DFT results

VN [Fm3̄m], tensile loading in the [110] direction, uniaxial stress state; PBEsol (remark: in r2SCAN the structure is unstable, or nearly so, even before it's strained); true tensile stress (at 30% tensile strain) 57.1 GPa; true tensile stress (at 32.5% tensile strain) 58.4 GPa; true tensile stress (at 35% tensile strain) 59.1 GPa; true tensile stress (at 37.5% tensile strain) 59.3 GPa; true tensile stress (at 40% tensile strain) 59.1 GPa; true tensile stress (at 42.5% tensile strain) 58.7 GPa